Simulation summary

[r2SCAN+rVV10] amorphous SiO₂ with 4.1 OH/nm², reaction O-[C5H13O2Si]* + HfCp2Me2 → O-Hf(C5H5)2Me* + [C5H13O2Si]Me (HfCp2Me2 = bis(cyclopentadienyl)dimethylhafnium) at a full inhibitor layer of trimethoxy(propyl)silane (bound by Si(nPr)(OMe)3 + H* → SiC5H13O2* + CH4O; 2.8 per nm²), less one molecule per cell,, 1.45 nm² cell (remark: not checked against measurements; a higher saddle may lie on the way; from a constrained structure, not a true saddle; one patch of a glass that a learned potential made; the slab has a lower form): transition-state energy (relative to the separated reactants) = 1.52 eV, activation barrier (from the adsorbed state) = 2.29 eV